With MACE-MPA-0 (machine-learned potential), we obtain for Ag₂TaNbO₆ [R-3, #148] an elastic stiffness c44 of 66.89 GPa, a polycrystalline Poisson's ratio ν (Hill average) of 0.314, a longitudinal sound velocity v_l (polycrystalline) of 5.765 km s⁻¹, a transverse wave speed c_T in a polycrystalline solid of 3.003 km s⁻¹ and an elastic Debye temperature θ_D of 430.3 K.